DFT results

| Formula | Case | Method | Radial distance R of the 4 nearest Ga atoms from W [Å] | Stretching force constant between tungsten and each of its 4 nearest gallium atoms [eV/Å²] | Radial distance R of the 6 nearest As atoms from W [Å] | Stretching force constant between tungsten and each of its 6 nearest arsenic atoms [eV/Å²] |
|---|---|---|---|---|---|---|
| GaAs | tungsten at an interstitial site (Wᵢ), electrically neutral | r²SCAN | 2.56 | 5.5 | 2.87 | 2.6 |